Simulation summary

Task: estimate the DFT (r2SCAN) result for Al5P2AsN2 (space group I-4m2) (pressurized to 6 GPa).
Answer: lattice parameter a 3.584 Å, lattice parameter c 23.88 Å, ρ 3.247 g/cm^3, ⟨dNN⟩ 2.128 Å, shortest bond length from Al to its first coordination sphere 1.941 Å and largest Al–ligand distance in the first coordination shell 2.344 Å

Q: What does AM05+U give for CdZn3S2Te2 (space group Pm)?
A: The conduction-band effective mass is 0.14 m₀.

Task: estimate the TPSS result for L10 NiFe (+3% [100] uniaxial strain, lateral dimensions fixed) (remark: doubtful).
Answer: E_strained − E_unstrained 11.35 meV/atom

Task: estimate the hybrid DFT (HSE06) result for TaSn3S5TeSe2 (space group Pm) (remark: doubtful: it includes the strain energy of another functional's geometry).
Answer: alloy formation enthalpy from the Pm parent compounds TaSn3S5Se3 and TaSn3S5Te3 6.910 meV/atom

Q: What does hybrid DFT (HSE06) give for V4CrFe intermetallic (space group P4/mmm) (biaxially strained by +2% in the (001) plane)?
A: The calculated bandgap energy is 0.00 eV.

Q: What does r2SCAN+SOC give for BeZnHg4TeSe5 (space group Cm) (remark: doubtful: it includes the strain energy of another functional's geometry)?
A: The E_f is -0.42 eV per atom.

Task: estimate the PET-MAD-S 1.6 (machine-learned potential) result for the magnesium lead sulfide Mg2PbS3 (space group P-3m1) (remark: without LO-TO splitting).
Answer: top zone-centre optical mode 353 cm^-1

Task: estimate the HISS+SOC result for InAl4P2Sb3 (space group R3m) (pressurized to 4 GPa).
Answer: calculated bandgap energy 1.20 eV